First-principles data

crystal & symmetry & theory & remark & net magnetization [μB/atom] \\
\hline
MgZr₃N₄ & Pm3̄m, #221 & r2SCAN & - & 0.00 \\
PrNb2Al20 & Fd-3m & r2SCAN & 4f moments left out & 0.00 \\
Ni(NO3)2 & I41/a & r²SCAN+U & - & 0.00 \\
Cs₂Ba₃Au₁₈ & R3̄m, #166 & r²SCAN+rVV10 & - & 0.00 \\
Tl₂Ge₄O₉ & P6₃/m, #176 & r2SCAN & - & 0.00 \\
HgCd₂O₂(OH)Cl & C2/m, #12 & r²SCAN+rVV10 & - & 0.00 \\
Cu₇S & P4/nmm, #129 & r²SCAN+rVV10 & - & 0.00 \\
Zr₃TiO₈ & I4̄2m, #121 & PBEsol & - & 0.00 \\
Ta₂Ga₃Ge & Amm2, #38 & r2SCAN & - & 0.00 \\
Y₃ZrN₄ & Cmmm, #65 & r²SCAN+rVV10 & - & 0.00 \\
LaMgPd & P6̄2m, #189 & r²SCAN+rVV10 & - & 0.00 \\
Na₂MgB₄C₄ & P2/c, #13 & r²SCAN+rVV10 & - & 0.00 \\
TiWO5 & C2 & r²SCAN+U & - & 0.00 \\
Ba₂RhNbO₆ & Fm3̄m, #225 & HSE06 & - & 0.00 \\
Ba₂Sr₃V₃O₁₃ & P6₃/m, #176 & r²SCAN+U & - & 0.00 \\
RbMg6(BF4)F12 & P-1 & r2SCAN & - & 0.00 \\
LaPdSb & P6₃/mmc, #194 & r²SCAN+rVV10 & - & 0.00 \\
Ba₄Sn₃O₁₀ & Cmce, #64 & r2SCAN & - & 0.00 \\
Ti₃Ni₂Si & Fd3̄m, #227 & PBEsol & - & 0.00 \\
Nb₄MoGe₅Sb₅ & P4/nmm, #129 & r2SCAN & the magnetic order is undecided & 0.00 \\
Mg14CdZnO16 & P4/mmm & r2SCAN & - & 0.00 \\
Sr₅Ta₆O₂₀ & P2₁, #4 & r²SCAN+rVV10 & - & 0.00 \\
ScNiAs & F4̄3m, #216 & r²SCANh & - & 0.00 \\
Mg2Ni2Ta2O9 & P-3c1 & HSE06 & the magnetic order is undecided & 0.00 \\
ZrTiCo₄ & F4̄3m, #216 & r2SCAN & - & 0.68 \\
BaSc₄RuIr₃ & P4/nmm, #129 & r2SCAN & - & 0.00 \\
Sc₂Ti₁₂W₄B₄C₁₇ & R3̄m, #166 & r2SCAN & - & 0.00 \\
Ni₂GaSi₂ & I4/mmm, #139 & r2SCAN & - & 0.00 \\
AlTiO3F & P42/m & r2SCAN & - & 0.00 \\
LiSn₂As₃ & Cmc2₁, #36 & r2SCAN & - & 0.00 \\
LaRuGe & I4/mmm, #139 & r2SCAN & - & 0.00 \\
Sc₂TaN₃ & P6₃/mmc, #194 & r2SCAN & - & 0.00 \\